1. SiO₂ (amorphous, ordinary density, from bond switching), reaction Si-O + HF → Si-F + H-O of one molecule with one Si-O bond, for one representative 1.61 Å Si–O bond, attacked Si coordinated by 4 O, leaving O by 2 Si, Si–O–Si angle 141°: r²SCAN on r²SCAN+rVV10 geometries (remark: the same calculation in r2SCAN+rVV10 missed its lab check on reaction energies; the glass is a bond-switching model) reaction energy relative to the gas-phase molecule and the pristine glass (negative = exothermic) 0.30 eV